r2SCAN gives a neutral native Al interstitial in tetragonal AlSr2Zn7 (P-4m2) (30-atom cell, μi = μi(pure element)) a formation energy of 1.0 eV.
vdW-DF-C09 gives the (0001) surface of Mn2Ga2Sn (P-3m1) (14.9 Å film) a net magnetic moment of 1.0 μB/atom.
SevenNet-l3i5 (machine-learned potential) predicts that a neutral P-on-Ru antisite in CoRuP2 (P21/m) (32-atom cell, from the pure elements) (remark: doubtful: it relaxed to a cell whose proportions differ from the given one's by over 8%) has a formation energy of 1.8 eV.
HISS predicts that orthorhombic MoSiZr (Pnma) has a calculated band gap of 0.0 eV.
HSE06 predicts that the (110) face of tetragonal FePdRh (P4/nmm) (slab thickness = 3.8 Å) has a spin polarisation near the Fermi level of -26.29 % and a largest spin moment on one atom of 3.667 μB.
PBEsol gives tetragonal Co5Ni4 (I4/mmm) a lattice constant a of 7.341 Å and a lattice constant c of 3.468 Å.
HSE06+D3(BJ) gives monoclinic Hf3S2Se6Ti (C2/m) a calculated widest gap near the Fermi level of 0.803 eV and a calculated gap between filled and empty levels of 0.803 eV.
HSE06 predicts that the (001) face of orthorhombic AgIrMoW (Pmma) (slab thickness = 9.8 Å) has a work function of 4.1 eV.